Calculated properties

Crystal	System	Functional	Remark	Result
amorphous Zn2SiO4	reaction Zn-O + NH3 → Zn-NH2 + H-O of one molecule with one Zn-O bond, at one 2.07 Å bond picked as typical, with the attacked Zn bonded to 4 O, and the leaving O to 1 Si and 3 Zn at angles of 98°, 113° and 121° to the bond, with the molecule beside it, before it reacts	r2SCAN+rVV10	a learned potential made the glass; other bonds change too	r(Zn_attacked–O_leaving) 3.73 Å; distance between the attacked Zn and the N of the molecule 2.80 Å; internuclear distance r from the transferred H to the N of the attacking molecule 1.03 Å; distance between the leaving-group oxygen and the transferring hydrogen 3.40 Å
amorphous InGaZnO4	reaction Zn-O + H2S → Zn-SH + H-O of one molecule with one Zn-O bond, at one 1.92 Å bond picked as typical, with the attacked Zn bonded to 4 O, and the leaving O to 1 Ga, 1 Zn and 1 In at angles of 110° and 113° to the bond, in the product	r2SCAN+rVV10	a learned potential made the glass; other bonds change too	r(Zn_attacked–O_leaving) 3.77 Å; distance between the attacked Zn and the S of the molecule 2.26 Å; internuclear distance r from the transferred H to the S of the attacking molecule 2.92 Å; distance between the leaving-group oxygen and the transferring hydrogen 0.98 Å